DFT results

Task: estimate the r²SCAN result for a sheet of Sc2Se2Te (+1.2% biaxial strain in its plane).
Answer: mean electron mass 0.90 m_e

Q: What does GGA-PBEsol give for orthorhombic NbLiO3 [Pna21] (+2.4% biaxial strain in the (001) plane, other dimensions held)?
A: The mean electron mass is 0.74 m_e.

Task: estimate the PBEsol+D3 result for monoclinic AlGaInAs3 [Cm] (+1% uniaxial strain along [001]).
Answer: mean electron mass 0.05 m_e

Q: What does GGA-PBEsol give for CsBiF4 [R-3m] (remark: doubtful)?
A: The mean electron mass is 1.22 m_e.